Mo(110), with half a layer of O in threefold hollows (2×1), surface Mo atom (bonded to 10 Mo, and to O and N of the adsorbate; 1.1 Å below the adsorbate-free surface's top heavy atom; Mo-Mo 2.63 to 3.20 Å, Mo-adsorbate O 2.02 Å, Mo-adsorbate N 2.14 Å) beside intact adsorbed NO, coverage 0.89 per nm² / r²SCAN on r²SCAN+rVV10 geometries (remark: a bond of the surface opens) / initial-state Bader charge of Mo (no core hole) 0.49 e / Bader charge on Mo in the core-hole state, including the charge of the hole 0.04 e